First-principles data

At the PET-OMat-S (machine-learned potential) level, SiGe (P63/mmc) (remark: doubtful: it relaxed to a cell whose proportions differ from the given one's by over 8%) shows an energy per atom referenced to the P21 structure of 373.2 meV/atom.